Simulation summary

[DD-r2SCAN] ceria (ceric oxide), vacant O site (VO), N↑ − N↓ equivalent to 1 μB at q = +1 and 2 μB at q = 0 (remark: such values missed their lab check): Franck–Condon relaxation energy in charge state +1 after a vertical transition from charge state 0 = 0.53 eV, S (q = +1, from the q = 0 geometry) = 8.6, effective phonon energy at charge +1, +1/0 configuration coordinate = 59 meV, effective phonon energy at charge 0, +1/0 configuration coordinate = 48 meV, luminescence band width at 0 K for capture of a hole by the defect with charge 0 = 0.32 eV
[HSE] β-trisilicon tetranitride (P63/m), pair made of a substitutional B impurity at the Si site and a substitutional C impurity at the Si site (BSi–CSi), net magnetization 1 μB (q = 0), 0 μB (q = -1), metastable geometry for q = -1 (remark: the pair isn't bound at some charges; such values missed their lab check): Franck–Condon relaxation energy in charge state 0 after a vertical transition from charge state -1 = 0.87 eV, S (q = 0, from the q = -1 geometry) = 12, effective phonon energy at charge 0, 0/-1 configuration coordinate = 64 meV, Franck–Condon relaxation energy in charge state -1 after a vertical transition from charge state 0 = 0.95 eV, S (q = -1, from the q = 0 geometry) = 12, effective phonon energy at charge -1, 0/-1 configuration coordinate = 70 meV
[DD-r2SCAN] rutile germanium(IV) oxide, substitutional Pt impurity at the Ge site (PtGe), N↑ − N↓ equivalent to 1 μB at q = +1 and 0 μB at q = 0 (remark: such values missed their lab check): Franck–Condon relaxation energy in charge state +1 after a vertical transition from charge state 0 = 0.72 eV, S (q = +1, from the q = 0 geometry) = 9.5, effective phonon energy at charge +1, +1/0 configuration coordinate = 68 meV, Franck–Condon relaxation energy in charge state 0 after a vertical transition from charge state +1 = 0.77 eV, S (q = 0, from the q = +1 geometry) = 9.8, effective phonon energy at charge 0, +1/0 configuration coordinate = 71 meV
[HSE] β-gallium sesquioxide, native O interstitial (O_i), net magnetization 1 μB (q = -1), 0 μB (q = -2), metastable geometry for q = -2 (remark: one charge is never the lowest (negative U); such values missed their lab check): Franck–Condon relaxation energy in charge state -1 after a vertical transition from charge state -2 = 1.92 eV, S (q = -1, from the q = -2 geometry) = 72, effective phonon energy at charge -1, -1/-2 configuration coordinate = 24 meV, Franck–Condon relaxation energy in charge state -2 after a vertical transition from charge state -1 = 2.20 eV, S (q = -2, from the q = -1 geometry) = 63, effective phonon energy at charge -2, -1/-2 configuration coordinate = 32 meV
[HISS] 3C-carborundum, substitutional Mg impurity at the Si site (MgSi), N↑ − N↓ equivalent to 1 μB at q = -1 and 0 μB at q = -2 (remark: such values missed their lab check): Franck–Condon relaxation energy in charge state -1 after a vertical transition from charge state -2 = 0.48 eV, S (q = -1, from the q = -2 geometry) = 6.7, effective phonon energy at charge -1, -1/-2 configuration coordinate = 66 meV, Franck–Condon relaxation energy in charge state -2 after a vertical transition from charge state -1 = 0.53 eV, S (q = -2, from the q = -1 geometry) = 7.0, effective phonon energy at charge -2, -1/-2 configuration coordinate = 72 meV
[HISS] c-boron nitride, B-on-N antisite defect (BN), N↑ − N↓ equivalent to 2 μB at q = 0 and 1 μB at q = -1 (remark: the spin is unsure; such values missed their lab check): Franck–Condon relaxation energy in charge state 0 after a vertical transition from charge state -1 = 0.81 eV, S (q = 0, from the q = -1 geometry) = 7.1, effective phonon energy at charge 0, 0/-1 configuration coordinate = 107 meV, Franck–Condon relaxation energy in charge state -1 after a vertical transition from charge state 0 = 0.88 eV, S (q = -1, from the q = 0 geometry) = 7.0, effective phonon energy at charge -1, 0/-1 configuration coordinate = 121 meV
[DD-r2SCAN] 2H-aluminium nitride, substitutional Os impurity at the Al site (OsAl), N↑ − N↓ equivalent to 1 μB at q = 0 and 2 μB at q = -1 (remark: such values missed their lab check): Franck–Condon relaxation energy in charge state 0 after a vertical transition from charge state -1 = 0.71 eV, S (q = 0, from the q = -1 geometry) = 9.9, effective phonon energy at charge 0, 0/-1 configuration coordinate = 63 meV, Franck–Condon relaxation energy in charge state -1 after a vertical transition from charge state 0 = 0.72 eV, S (q = -1, from the q = 0 geometry) = 10, effective phonon energy at charge -1, 0/-1 configuration coordinate = 61 meV
[HISS] zinc-blende SiGe (F-43m), P on Ge's site next to a vacancy of Ge, an ordered alloy, net spin 1 μB at charge 0 and 0 μB at charge -1 (remark: the same atoms are lower as another defect; it has rearranged away from the named sites; a lower electronic state was found; such values missed their lab check): Franck–Condon relaxation energy in charge state 0 after a vertical transition from charge state -1 = 0.43 eV, Franck–Condon relaxation energy in charge state -1 after a vertical transition from charge state 0 = 0.26 eV
[HISS] α-germanium, P-vacancy complex (PGe–VGe), N↑ − N↓ equivalent to 1 μB at q = -2 and 0 μB at q = -3 (remark: such values missed their lab check): Franck–Condon relaxation energy in charge state -2 after a vertical transition from charge state -3 = 0.11 eV, S (q = -2, from the q = -3 geometry) = 9.1, effective phonon energy at charge -2, -2/-3 configuration coordinate = 12 meV, Franck–Condon relaxation energy in charge state -3 after a vertical transition from charge state -2 = 0.13 eV, S (q = -3, from the q = -2 geometry) = 11, effective phonon energy at charge -3, -2/-3 configuration coordinate = 12 meV
[r2SCAN+rVV10 with HSE06 band edges] orthorhombic germanium(II) selenide, interstitial Cu (Cu_i) (remark: a lower state may be missing; unreliable, as a larger cell changes the relaxation energy greatly): Franck-Condon shift d_FC for capture of a hole by a center of charge -1 = 0.34 eV
[HISS] cubic diamond (carbon), nitrogen–vacancy centre (NC–VC), N↑ − N↓ equivalent to 1 μB at q = 0 and 2 μB at q = -1 (remark: may be a broken-symmetry spin state; such values missed their lab check): Franck–Condon relaxation energy in charge state 0 after a vertical transition from charge state -1 = 0.13 eV, S (q = 0, from the q = -1 geometry) = 1.5, effective phonon energy at charge 0, 0/-1 configuration coordinate = 85 meV, Franck–Condon relaxation energy in charge state -1 after a vertical transition from charge state 0 = 0.12 eV, S (q = -1, from the q = 0 geometry) = 1.4, effective phonon energy at charge -1, 0/-1 configuration coordinate = 83 meV
[DD-r2SCAN] rutile (titanium(IV) oxide), substitutional Cu impurity at the Ti site (CuTi), N↑ − N↓ equivalent to 1 μB at q = -2 and 0 μB at q = -3 (remark: a lower electronic state was found; depends on the cell's size; such values missed their lab check): Franck–Condon relaxation energy in charge state -2 after a vertical transition from charge state -3 = 0.72 eV, S (q = -2, from the q = -3 geometry) = 17, effective phonon energy at charge -2, -2/-3 configuration coordinate = 32 meV, Franck–Condon relaxation energy in charge state -3 after a vertical transition from charge state -2 = 0.66 eV, S (q = -3, from the q = -2 geometry) = 17, effective phonon energy at charge -3, -2/-3 configuration coordinate = 28 meV
[HISS] ordered Hf0.5Zr0.5O2 (Pc), substitutional Sb impurity at the Hf site (SbHf), net magnetization 1 μB (q = -2), 0 μB (q = -3), metastable geometry for q = -3 (remark: one charge is never the lowest (negative U); the same atoms are lower as another defect; such values missed their lab check): Franck–Condon relaxation energy in charge state -2 after a vertical transition from charge state -3 = 1.29 eV, S (q = -2, from the q = -3 geometry) = 39, effective phonon energy at charge -2, -2/-3 configuration coordinate = 28 meV, effective phonon energy at charge -3, -2/-3 configuration coordinate = 22 meV
[HISS] rutile tin(IV) oxide (P42/mnm), substitutional P impurity at the O site (PO), N↑ − N↓ equivalent to 1 μB at q = +4 and 0 μB at q = +3 (remark: it has rearranged away from the named sites; one charge is never the lowest (negative U); the same atoms are lower as another defect; an unsure charge correction; such values missed their lab check): Franck–Condon relaxation energy in charge state +4 after a vertical transition from charge state +3 = 0.82 eV, S (q = +4, from the q = +3 geometry) = 20, effective phonon energy at charge +4, +4/+3 configuration coordinate = 33 meV, effective phonon energy at charge +3, +4/+3 configuration coordinate = 32 meV, luminescence band width at 0 K for capture of a hole by the defect with charge +3 = 0.48 eV
[r²SCAN] α-quartz silicon(IV) oxide, interstitial F (F_i), net magnetization 0 μB (q = +1), 1 μB (q = 0), metastable geometry for q = +1 (remark: the same atoms are lower as another defect; one charge would lose its carrier to a band; from an extrapolated curve; such values missed their lab check): Franck–Condon relaxation energy in charge state +1 after a vertical transition from charge state 0 = 1.98 eV
[DD-r2SCAN] sphalerite (zinc monosulfide), interstitial H (H_i), N↑ − N↓ equivalent to 0 μB at q = +1 and 1 μB at q = 0 (remark: a lower electronic state was found; one charge is never the lowest (negative U); from an extrapolated curve; such values missed their lab check): Franck–Condon relaxation energy in charge state 0 after a vertical transition from charge state +1 = 1.57 eV